Simulation summary

| crystal | theory | remark | result |
|---|---|---|---|
| F-for-O substitution in amorphous In-Ga oxide with 1 In to every 1 Ga | r²SCAN | a learned potential made the glass; not checked against measurements; some sites trap no further electrons; some of its traps are shallow in r2SCAN, and may ionise in a larger cell | standard deviation among sites of the thermodynamic charge transition level (+1/-1) 0.31 eV |
| oxygen vacancy in amorphous indium–gallium–zinc oxide (In:Ga:Zn atomic ratio 5:1:3) | DD-PBE0 | a learned potential made the glass; not checked against measurements; leaves out sites that trap nothing; some of its traps are shallow in r2SCAN, and may ionise in a larger cell | standard deviation among sites of the thermodynamic charge transition level (+2/0) 0.22 eV; standard deviation of the (+2/0) charge transition level over sites, after any downhill hop in each charge state 0.25 eV; standard deviation among sites of the +2/0 charge transition level, both charge states confined to one site 0.23 eV |
| a-InGaZnO (In:Ga:Zn = 1:4:1) with one O atom replaced by N | HSE06 | a learned potential made the glass; not checked against measurements, and a related check on crystals missed | standard deviation among sites of the thermodynamic charge transition level (+1/-1) 0.26 eV; standard deviation over sites of the (+1/-1) transition level above the valence band maximum 0.19 eV |
| Cl on O's site in amorphous Ga-Zn oxide (Ga:Zn = 1:5) | DD-PBE0 | a learned potential made the glass; not checked against measurements; some of its traps are shallow in r2SCAN, and may ionise in a larger cell | standard deviation among sites of the thermodynamic charge transition level (+1/-1) 0.45 eV |
| oxygen vacancy in amorphous indium–gallium–zinc oxide (In:Ga:Zn atomic ratio 2:1:3) | r²SCAN | a learned potential made the glass; not checked against measurements; the RPA puts such levels lower in energy; leaves out sites that trap nothing; some of its traps are shallow in r2SCAN, and may ionise in a larger cell | standard deviation among sites of the thermodynamic charge transition level (+2/0) 0.34 eV; standard deviation of the (+2/0) charge transition level over sites, after any downhill hop in each charge state 0.30 eV; standard deviation among sites of the +2/0 charge transition level, both charge states confined to one site 0.27 eV |
| oxygen vacancy in amorphous indium–gallium–zinc oxide (In:Ga:Zn atomic ratio 5:1:6) | r²SCAN | a learned potential made the glass; not checked against measurements; the RPA puts such levels lower in energy; leaves out sites that trap nothing; some of its traps are shallow in r2SCAN, and may ionise in a larger cell | standard deviation among sites of the thermodynamic charge transition level (+2/0) 0.32 eV; standard deviation of the (+2/0) charge transition level over sites, after any downhill hop in each charge state 0.31 eV; standard deviation among sites of the +2/0 charge transition level, both charge states confined to one site 0.28 eV |
| N-for-O substitution in amorphous In-Zn oxide with 1 In to every 2 Zn | HISS | a learned potential made the glass; not checked against measurements, and a related check on crystals missed | standard deviation among sites of the thermodynamic charge transition level (+1/-1) 0.21 eV; standard deviation over sites of the (+1/-1) transition level above the valence band maximum 0.24 eV |
| an O vacancy holding two H in amorphous Ga-Zn oxide (Ga:Zn = 1:2) | HSE06 | a learned potential made the glass; not checked against measurements; the RPA puts such levels lower in energy | standard deviation among sites of the thermodynamic charge transition level (+2/0) 0.31 eV; standard deviation of the (+2/0) charge transition level over sites, after any downhill hop in each charge state 0.28 eV |
| nitrogen-on-oxygen substitutional defect in InGaZnO4 (amorphous, 270 K/ps cooling) | HSE06 (relaxed in HSE06) | a learned potential made the glass; not checked against measurements, and a related check on crystals missed | standard deviation among sites of the thermodynamic charge transition level (+1/-1) 0.29 eV; standard deviation among sites of the thermodynamic charge transition level (+1/0) 0.39 eV; standard deviation among sites of the thermodynamic charge transition level (0/-1) 0.39 eV; standard deviation over sites of the (+1/-1) transition level above the valence band maximum 0.28 eV; standard deviation over sites of the (+1/0) transition level above the valence band maximum 0.39 eV; standard deviation over sites of the (0/-1) transition level above the valence band maximum 0.38 eV |
| N on O's site in amorphous In-Ga-Zn oxide (In:Ga:Zn = 1:1:4) | HSE06 (relaxed in HSE06) | a learned potential made the glass; not checked against measurements, and a related check on crystals missed | standard deviation among sites of the thermodynamic charge transition level (+1/-1) 0.18 eV; standard deviation among sites of the thermodynamic charge transition level (+1/0) 0.38 eV; standard deviation among sites of the thermodynamic charge transition level (0/-1) 0.33 eV; standard deviation over sites of the (+1/-1) transition level above the valence band maximum 0.17 eV; standard deviation over sites of the (+1/0) transition level above the valence band maximum 0.36 eV; standard deviation over sites of the (0/-1) transition level above the valence band maximum 0.33 eV |
| N on O's site in amorphous In-Ga-Zn oxide (In:Ga:Zn = 1:3:2) | r²SCAN | a learned potential made the glass; not checked against measurements, and a related check on crystals missed | standard deviation among sites of the thermodynamic charge transition level (+1/-1) 0.18 eV; standard deviation over sites of the (+1/-1) transition level above the valence band maximum 0.15 eV |
| O_i in a-In-Ga-O (In:Ga = 2:1) | HSE06 | a learned potential made the glass; not checked against measurements, and a related check on crystals missed | standard deviation among sites of the thermodynamic charge transition level (0/-2) 0.21 eV; standard deviation over sites of the (0/-2) transition level above the valence band maximum 0.22 eV |
| N-for-O substitution in amorphous In-Zn oxide with 5 In to every 1 Zn | HSE06 | a learned potential made the glass; not checked against measurements, and a related check on crystals missed | standard deviation among sites of the thermodynamic charge transition level (+1/-1) 0.30 eV; standard deviation over sites of the (+1/-1) transition level above the valence band maximum 0.37 eV |
| oxygen interstitial (O_i) in amorphous In2O3 | HISS | a learned potential made the glass; not checked against measurements, and a related check on crystals missed | standard deviation among sites of the thermodynamic charge transition level (0/-2) 0.34 eV; standard deviation over sites of the (0/-2) transition level above the valence band maximum 0.38 eV |
| an O vacancy in amorphous In-Ga-Zn oxide (In:Ga:Zn = 3:1:1) | HSE06 | a learned potential made the glass; not checked against measurements; the RPA puts such levels lower in energy; leaves out sites that trap nothing; some of its traps are shallow in r2SCAN, and may ionise in a larger cell | standard deviation among sites of the thermodynamic charge transition level (+2/0) 0.33 eV; standard deviation of the (+2/0) charge transition level over sites, after any downhill hop in each charge state 0.30 eV; standard deviation among sites of the +2/0 charge transition level, both charge states confined to one site 0.34 eV |
| a-InGaZnO (In:Ga:Zn = 10:1:1) with one O atom replaced by N | HSE06 | a learned potential made the glass; not checked against measurements, and a related check on crystals missed; a single hole may be bound too weakly | standard deviation among sites of the thermodynamic charge transition level (+1/0) 0.31 eV; standard deviation among sites of the thermodynamic charge transition level (0/-1) 0.46 eV; standard deviation over sites of the (+1/0) transition level above the valence band maximum 0.28 eV; standard deviation over sites of the (0/-1) transition level above the valence band maximum 0.49 eV |